At the PBEsol level, Si: silicon with 2 C, 1 N and 1 H added, and 1 Si removed, structure 9d872d shows an E − E_start of -0.27 eV.

At the PBEsol level, HfO2: the (−111) surface of monoclinic HfO2 with 3 F, 1 O and 2 H added, structure cf36f6 shows an E − E_start of -0.98 eV.

According to PBEsol, SiC: 4H-SiC with 3 C, 1 P and 1 H added, and 1 Si removed, in charge state +1, structure 518ee0 has an E − E_start of 0.33 eV.

At the r2SCAN meta-GGA level, WS2: monolayer WS2 with 1 S and 3 H added, structure fbff62 shows an E − E_start of -1.75 eV.